First-principles data

Au$_8$GaAl$_2$ (No. 12) by r²SCAN -> Au–Ga nearest-neighbor distance 2.56 Å, Au–Al nearest-neighbor distance 2.57 Å
Ti$_6$Nb$_2$Bi (No. 11) by r²SCAN -> g(E$_F$) 0.88 per eV per atom
CdSnP$_{14}$ (No. 62) by r²SCAN -> avg. Bader vol. (Cd) 22.1 Å^3, avg. Bader vol. (Sn) 28.7 Å^3, avg. Bader vol. (P) 22.1 Å^3
Sr7O(BO3)4 (C2/c) by r²SCAN -> hole effective mass m$_h$* at 19° from the (100) normal 20 mₑ, hole effective mass at 19° from the c axis 41 mₑ
ScMoB$_4$ (No. 71) by r²SCAN -> 11 component of the elastic stiffness tensor in Voigt notation 618 GPa, 12 component of the elastic stiffness tensor in Voigt notation 68.4 GPa, 13 component of the elastic stiffness tensor in Voigt notation 133 GPa, 22 component of the elastic stiffness tensor in Voigt notation 639 GPa, 23 component of the elastic stiffness tensor in Voigt notation 130 GPa, 33 component of the elastic stiffness tensor in Voigt notation 411 GPa
Ba$_2$YCu$_2$CoO$_7$ (No. 47) by r2SCAN+U -> max. atomic-sphere spin moment m$_s$ 1.71 μ_B
Y$_8$CP$_3$S$_4$ (No. 166) by r²SCAN -> avg. Bader vol. (Y) 14.9 Å^3, avg. Bader vol. (C) 22.7 Å^3, avg. Bader vol. (P) 29.2 Å^3, avg. Bader vol. (S) 28.0 Å^3
Ca$_3$SnSe$_4$ (No. 65) by r2SCAN+rVV10 -> 44 component of the elastic stiffness tensor in Voigt notation 23.4 GPa, 55 component of the elastic stiffness tensor in Voigt notation 54.1 GPa, 66 component of the elastic stiffness tensor in Voigt notation 23.7 GPa
OsO$_2$ (No. 136) by r²SCAN -> L* 86, a* coordinate in CIELAB color space -12, CIELAB b* 72, CIELAB chroma C* 73
Li$_3$Sc$_2$VO$_6$ (No. 2) by r2SCAN+U -> average electron effective mass 3.10 mₑ
Na$_2$AmO$_2$(BO$_3$) (No. 63) by r²SCAN -> total magnetic moment per atom 0.00 μ_B/atom
Ba(OH)$_2$ (No. 14) by r²SCAN -> bulk-to-shear modulus ratio 2.19, compressional wave velocity 4.09 km s⁻¹, transverse acoustic velocity 2.18 km s⁻¹, average sound speed v$_{avg}$ 2.44 km s⁻¹, T$_{Debye}$ 313 K, glass limit of κ$_{lat}$ 0.88 W/m·K
Pb$_6$Se$_5$S (No. 12) by r2SCAN+rVV10 -> ΔE$_{hull}$ 3 meV/atom, E$_{coh}$ per atom 3.60 eV atom⁻¹, D$_{calc}$ 8.11 g/cc, formation energy with SOC -0.558 eV atom⁻¹
Ti6InGa (Pm-3) by r²SCAN -> g(E$_F$) 1.07 per eV per atom
PdCuP (F-43m) by r²SCAN -> ε′(633 nm) -7.8, imaginary dielectric function ε$_2$(633 nm) 1.6
Ba3Se2S (Immm) by r2SCAN+rVV10 -> average volume per atom 34.9 Å³/atom